With BEEF-vdW, on RPBE's structures, we obtain for the (100) surface of Zr2Ga3 in Fdd2 a H adsorption energy (BEEF-vdW) of -0.49 eV.

Calculations on a Li interstitial defect in Zn2TeSe in No. 115 with r2SCAN+rVV10 (remark: may include the filling of a band) yield a Li–host binding energy for a single guest atom of -0.30 eV and an insertion voltage V_ins (one Li atom added) of -0.30 V.

With DFT-r2SCAN, we obtain for the (101) surface of Ag2CdGeTe3Se in P1 (remark: perhaps lowered by a distortion) a γ_surf of 0.3 J/m2.

With DD-RSH-CAM with spin-orbit coupling, we obtain for AlCd2AgTe4 in No. 121 a calculated smallest vertical gap relative to the band gap Eg, both from DD-RSH-CAM of 0.00 eV.

Calculations on TcZr7Hf8O32 in No. 1 with DFT-r2SCAN (remark: the magnetic order is undecided) yield a magnetization M of 0.1 Bohr magnetons per atom.

With DFT-r2SCAN, we obtain for Zn2Pt5Si in No. 55 a cell volume per atom of 14 Å³ per atom.

Calculations on YB (01-18) in No. 166 with DFT-r2SCAN yield a γ_surf of 1.1 J/m2.

With DFT-r2SCAN, we obtain for the (210) surface of Ti6AuSb in Pm-3 an E_vac − EF of 3.8 eV.

Calculations on PdMgSm in No. 189 with RPBE (remark: −2.61 eV on another face) yield an adsorption energy of atomic oxygen at the GGA-RPBE level of -2.85 eV.

Calculations on Ti3CuO in Cmcm with DFT-r2SCAN yield a bulk modulus B of 172 GPa.

With RPBE, we obtain for padmaite (PdBiSe) (remark: on (100)) a Cdl (RPBE) of 15.4 μF/cm² and an E_pzc from RPBE of -0.37 V.

With r2SCAN+rVV10, we obtain for AlAu3Sc4 in No. 166 a bulk modulus B of 108 GPa.